Simulation summary

ωB97M-V/SMD//B3LYP-D4 with no outer waters run on aqueous [Al(C7H4O3)(H2O)4]⁺ ion, octahedral, singlet, ligand bound by 1 carboxyl O and 1 phenolic O; ligand, in any protonation state: salicylate finished: energy of the highest occupied molecular orbital = -8.389 eV, LUMO energy (may be a diffuse state) = 0.400 eV, solvation free energy (continuum model) = -472.0 kJ/mol, dipole moment about the center of mass = 25.60 D
r2SCAN+rVV10 run on amorphous sp²-bonded BN, one He atom, at one cell's lowest site, centred 3.08 Å from the nearest atom of the undisturbed glass, closest contact He to B 3.08 Å, at rest (remark: the glass is a bond-switching model) finished: net Bader charge of the helium atom = -0.01 e, Δr_max of the host atoms = 0.00 Å, glass-network distortion energy ΔE_dist = 0.00 eV
LAK on r2SCAN geometries run on amorphous form of InGaZnO4, O atom (neighbours In at 2.12 Å (which has 4 O), Ga at 2.12 Å (6 O), In at 2.13 Å (6 O), In at 2.42 Å (6 O); 2.21 Å from the defect) at an O vacancy (charge +2; the missing O was bonded to 3 In and 1 Ga; nearest metals In at 2.1 Å, Ga at 2.3 Å, In at 2.5 Å, In at 3.0 Å and Ga at 3.3 Å) (remark: such values missed their lab check; a learned potential made the glass; includes a lasting rearrangement of the glass) finished: ¹⁷O quadrupolar coupling constant C_Q = -2.77 MHz, electric field gradient asymmetry parameter = 0.32
r2SCAN+rVV10 run on amorphous Zr2Al2O7, reaction Al-O + H2O → Al-OH + H-O of one molecule with one Al-O bond, at one 1.81 Å bond picked as typical, with the attacked Al bonded to 5 O, and the leaving O to 1 Al and 2 Zr at angles of 112° and 133° to the bond, at the transition state (remark: a learned potential made the glass; other bonds change too; the attacked bond doesn't fully break; a higher saddle may lie on the way) finished: internuclear distance r between the attacked aluminum and the leaving oxygen = 1.90 Å, d(Al–O) between the attacked atom and the O from the molecule = 2.15 Å, distance between the O of the molecule and the transferred H = 1.42 Å, d(O_leaving–H_transferred) = 1.07 Å
r2SCAN+rVV10 run on wurtzite GaN doped with 33.3% Sc on the cation sites, (0001)-oriented film at 0% biaxial strain, single Ga32Sc16N48 special quasirandom structure finished: (Z*11 + Z*22)/2 of Ga, mean, with axis 3 along c = 2.71 e, mean Born dynamical charge of Ga along [0001] or [001] (c axis) = 2.81 e, (Z*11 + Z*22)/2 of Sc, mean, with axis 3 along c = 3.03 e, mean Born dynamical charge of Sc along [0001] or [001] (c axis) = 3.29 e, (Z*11 + Z*22)/2 of N, mean, with axis 3 along c = -2.82 e, mean Born dynamical charge of N along [0001] or [001] (c axis) = -2.97 e
LDA run on polar Pca2₁ phase of Hf0.5Zr0.5O2 with 12.5 cat.% Gd and 12.5 cat.% Nb, zero external stress, one special quasi-random Hf12Zr12Gd4Nb4O64 cell, domain-wall-free switching with interchange of the spacer and polar layers (remark: not checked against measurements) finished: ferroelectric switching energy barrier = 31.0 meV per formula unit, relative energy of the reversed state (initial state = 0, dopants not redistributed) = -8.4 meV per formula unit, spontaneous polarisation along c, taken as half the switched charge = 55.6 μC cm⁻²
r²SCAN run on amorphous mixed oxide of indium, gallium and zinc in the atomic proportions 1:1:2, O atom (bonded to 4 Zn; 3.48 Å from the defect) at interstitial H (charge +1; as a hydroxyl; nearest metals Ga at 2.5 Å, Zn at 2.6 Å, Zn at 2.6 Å, Ga at 2.7 Å and In at 2.7 Å) (remark: such values missed their lab check; a learned potential made the glass) finished: ¹⁷O quadrupolar coupling constant C_Q = -2.64 MHz, electric field gradient asymmetry parameter = 0.85
r²SCAN run on (21-33) twin boundary in AlB2-type TiB2 (remark: not checked against measurements) finished: separation energy per unit area with respect to the crystal's relaxed free surfaces = 3.21 J/m2, Griffith work of fracture of the perfect crystal on the boundary planes = 6.85 J/m2
a collision-limit estimate on ωB97M(2)//PBE0-D3(BJ) run on the gas-phase reaction MoCp(allyl)(CO)2 → MoCp(CO)2 + allyl (remark: not checked against measurements; a ground state's spin is unsure) finished: log₁₀ of the upper-bound high-pressure-limit rate coefficient in s⁻¹ at 200 °C = -19.4, log₁₀ of the upper-bound high-pressure-limit rate coefficient in s⁻¹ at 300 °C = -12.4, log₁₀ of the upper-bound high-pressure-limit rate coefficient in s⁻¹ at 400 °C = -7.6
transition-state theory on r2SCAN+rVV10 run on amorphous SiO2 with 4.1 OH per nm², reaction O-H* + Hf(NMe2)4 → O-Hf(NMe2)3* + HNMe2 (Hf(NMe2)4 = tetrakis(dimethylamido)hafnium) at a full inhibitor layer of acetic acid (bound by AcOH + OH* → C2H3O2* + H2O; 3.4 per nm²), less one molecule per cell,, 1.45 nm² cell, gas at 10 Pa (remark: not checked against measurements; from a constrained structure, not a true saddle; one patch of a glass that a learned potential made; the slab has a lower form; with estimated vibrations) finished: log₁₀ of the net reaction rate per surface site (s⁻¹) at 150 °C, side reactions ignored = 3.9, log₁₀ of the net reaction rate per surface site (s⁻¹) at 250 °C, side reactions ignored = 2.5, log₁₀ of the net reaction rate per surface site (s⁻¹) at 350 °C, side reactions ignored = 1.3
RPBE on r2SCAN geometries run on TaN (space group P-6m2), Al at an interstitial site (remark: not checked against measurements) finished: impurity formation energy of Al with μ_Al = E_bulk(Al) = 9.28 eV
PBEsol on r2SCAN geometries run on extra gallium atom in organosilicate glass (SiCOH) in which every Si bears one methyl group, charge +1, Fermi level at the gap centre, ⟨lowest-energy site⟩ averaged over the simulation cells (remark: not checked against measurements; the glass is a bond-switching model) finished: solution energy with bulk gallium as the reference state = 1.57 eV, solution energy relative to an isolated Ga atom = -1.50 eV